Cu3ZnAl2 (space group Imma), (001) surface, 6.3 Å film by PBEsol → vacuum work function 4.72 eV
In2Zn3Ba2 (space group C2/m, No. 12), V_Ba[0], 28 atoms/cell by HSE06 → near-Fermi-level density of states (DOS, window half-width ≈ 0.4 eV) 0.561 states/eV per atom
Cd8Mg2S6TeSe3 (space group Pm, No. 6) by r2SCAN → mean atomic volume 26.9 Å3/atom
MgPbAsO4Cl (space group C2/c, No. 15) by HSE06 → harmonic average of the effective mass of holes over crystal directions 2.344 m_e
Al3RhY3Ge2 (space group P-62m, No. 189) by r²SCAN+rVV10 → mean atomic volume 19.5 Å3/atom
NiMg7O8 (space group P4/mmm, No. 123), In_Mg (site 3 of 4), substituted fraction x = 1/28 by r²SCAN+rVV10 → substitutional energy 4.57 eV
ZnAuGe (space group F-43m, No. 216), Ni_Zn, substituted fraction x = 1/8 by HSE06 → substitutional energy 0.96 eV
AlLiCs2Cl6 (space group P-3m1, No. 164), Sn_Al, 25% Sn doping by HSE06 → cell length a 7.364 Å, c-axis lattice parameter 6.183 Å, mean distance between the dopant and its 6 nearest neighbours 2.604 Å, ΔV_atom/V_atom 2.615 %
Al8Cu2Co3 (space group Cmmm, No. 65) by PET-OMat-S (machine-learned potential) → mean atomic volume 14.4 Å3/atom
Pt3Co8 (100) (space group C2/m, No. 12), slab thickness = 7.8 Å by r²SCAN+rVV10 → calculated Eg 0.00 eV
Pd4ScLa2Si3 (space group P-4m2, No. 115), V_La[0], 30 atoms/cell by HISS → near-Fermi-level density of states (DOS, window half-width ≈ 0.4 eV) 0.427 states/eV per atom
Ga8Se5S3 (space group P3m1, No. 156), V_Se[0] (site 4 of 5), 48 atoms/cell by GW (G0W0 from PBEsol) → calculated largest energy gap near the Fermi level 1.242 eV, calculated energy of the lowest unoccupied state relative to the highest occupied state 1.242 eV
SnAgYTe3 (110) (space group P21/m, No. 11), slab thickness = 7.6 Å by vdW-DF2 (remark: doubtful: it includes the strain energy of another functional's geometry) → surface energy γ 0.27 J m-2
SnFe3Hf2 (space group P63/mmc, No. 194) by PBEsol → mean atomic volume 15.2 Å3/atom
PtRh2 (110) (space group I4/mmm, No. 139), slab thickness = 9.5 Å by r2SCAN → vacuum work function 5.31 eV
AgCaAsO4 (space group I-4, No. 82), Ag_As[0], 28 atoms/cell by r2SCAN → average nearest-neighbor outward relaxation at the defect site 0.012 Å, maximum atomic displacement in the host lattice 0.992 Å
UIrSi3 (space group I4mm), neutral Si-on-Ir antisite, 25-atom cell by HSE06 → near-Fermi-level density of states (DOS, window half-width ≈ 0.4 eV) 0.361 states/eV per atom, spin polarization near the Fermi level 8.58 %, cell spin magnetic moment 12.21 μ_B, maximum site-projected spin moment 2.291 μ_B
SrAg2Zn (space group R3m) by SevenNet-l3i5 (machine-learned potential) (remark: without LO-TO splitting) → top zone-centre optical mode 148 cm⁻¹
TiCu2Te3, freestanding sheet by r2SCAN → near-Fermi-level density of states (DOS, window half-width ≈ 0.4 eV) 0.252 states/eV per atom
chalcopyrite silver aluminum selenide, Co_Al, 25% Co doping by SCAN+rVV10 → maximum site-projected spin moment 2.226 μ_B
AgScSrSSe2 (110) (space group Cmcm, No. 63), slab thickness = 3.8 Å by HSE06 → average nearest-neighbor distance ⟨dNN⟩ 2.617 Å, geometric slab thickness excluding atomic radii 3.890 Å, closest atom–atom distance 2.566 Å
Ge3P4 (space group P-43m, No. 215), V_P[0], 28-atom supercell, Ge-rich conditions by LDA (remark: doubtful: it includes the strain energy of another functional's geometry) → E_f 1.82 eV
SnCaBa2Se4 (space group P2/m, No. 10), Ag_Sn, substituted fraction x = 1/4 by r²SCAN+D3(BJ) → calculated largest energy gap near the Fermi level 1.754 eV, calculated energy of the lowest unoccupied state relative to the highest occupied state 0.000 eV
Au2CoSc3 (space group P4/mmm, No. 123), Nb_Sc (13-fold site), substituted fraction x = 1/12 by PBEsol → near-Fermi-level density of states (DOS, window half-width ≈ 0.4 eV) 0.853 states/eV per atom, spin polarization near the Fermi level -1.00 %, maximum site-projected spin moment 0.135 μ_B